With transition-state theory on r2SCAN+rVV10, we obtain for the reaction O-H* + WF6 → O-WF5* + HF on amorphous SiO2 with 4.1 OH per nm² (1.45 nm² cell, gas at 10 Pa) (remark: this method missed its lab check on sticking probabilities; one patch of a glass that a learned potential made; the slab has a lower form) a log10 of the net rate per site in s⁻¹ at 150 °C, ignoring competing reactions of -0.6, a log10 of the net rate per site in s⁻¹ at 250 °C, ignoring competing reactions of -0.7, a log10 of the net rate per site in s⁻¹ at 350 °C, ignoring competing reactions of -0.8 and a log10 of the net rate per site in s⁻¹ at 450 °C, ignoring competing reactions of -0.8.